Compound	System	Functional	Remark	Result
Sr single atom on a free-standing 1H-TaS2 monolayer with a single O-for-S substitution in the top S layer	TS for passing through the sheet	rev-vdW-DF2	-	deformation energy of the sheet 4.02 eV
rutile TiO2 with 1 Ga for Ti and 1 V for Ti in 16 formula units	lowest arrangement found, stress-free, space group Cm	r2SCAN+rVV10	not checked against measurements	effective coordination number of V 4.8; largest displacement of V from its ideal site 0.21 Å; mean bond length of Ga 1.969 Å; shortest bond of Ga 1.952 Å; effective coordination number of Ga 6; largest displacement of Ga from its ideal site 0.07 Å